chalcopyrite CuInS2 (space group I-42d), (110) surface, 7.9 Å film
functional: DFT-r2SCAN
EA: 4.34 eV
lab value: CuInS2 (chalcopyrite, I-42d): electron affinity 4.04 eV

B3 beryllium sulfide (110) surface, 15.5 Å thick film
functional: DFT-PBE
EA: 3.68 eV